We ran HSE06 on r²SCAN geometries on an O atom (bonded to 1 In, 2 Ga and 1 Zn; to 1 In and 2 Ga without the defect; 3.38 Å from the defect) at an O vacancy holding two H (charge +2; as one H on metal and a hydroxyl; the missing O was bonded to 1 Ga and 2 Zn; nearest metals Ga at 2.1 Å, Zn at 2.2 Å, Zn at 2.5 Å, Zn at 3.3 Å and Ga at 3.9 Å) in amorphous InGaZnO4 of low density (5.53 g/cm³) (remark: such values missed their lab check; a learned potential made the glass) and found that its ¹⁷O quadrupolar coupling constant C_Q is -2.75 MHz.
We ran HSE06 on r²SCAN geometries on an O atom (bonded to 1 In and 3 Zn; 2.72 Å from the defect) at an O vacancy (charge +2; the missing O was bonded to 4 Zn; nearest metals Zn at 2.4 Å, Zn at 2.5 Å, Zn at 2.5 Å, Zn at 2.6 Å and Zn at 2.8 Å) in a-In-Zn-O (cation ratio In:Zn = 1:3) (remark: such values missed their lab check; a learned potential made the glass) and found that its ¹⁷O quadrupolar coupling constant C_Q is 1.52 MHz.
When an O atom (bonded to 2 In and 1 Ga; 3.23 Å from the defect) at an O vacancy (charge +2; the missing O was bonded to 2 In and 1 Ga; nearest metals In at 2.2 Å, In at 2.2 Å, Ga at 2.3 Å, Ga at 3.5 Å and Ga at 3.5 Å) in amorphous In-Ga oxide (In:Ga = 1:1) is calculated with LAK on r²SCAN geometries (remark: such values missed their lab check; a learned potential made the glass), the ¹⁷O quadrupolar coupling constant C_Q is 4.32 MHz.
When an O atom (bonded to 1 In and 2 Ga; 3.69 Å from the defect) at interstitial H (charge -1; as a hydroxyl; nearest metals Ga at 2.4 Å, In at 2.6 Å, Zn at 2.9 Å, Ga at 3.1 Å and Ga at 3.3 Å) in amorphous In-Ga-Zn oxide (In:Ga:Zn = 1:1:2) is calculated with LAK on r²SCAN geometries (remark: such values missed their lab check; a learned potential made the glass; metals trap two of the electrons, and in HSE06 such forms are almost never as stable as charge +1; includes a lasting rearrangement of the glass), the ¹⁷O quadrupolar coupling constant C_Q is 5.64 MHz.
When an O atom (bonded to 3 In and 1 Ga at 1.86 to 2.32 Å) in amorphous indium gallium zinc oxide with an atomic ratio of In:Ga:Zn = 10:1:1 (defect-free, quenched sample 1) is calculated with r²SCAN with semicore states (remark: such values missed their lab check; a learned potential made the glass), the ¹⁷O quadrupolar coupling constant C_Q is -2.56 MHz.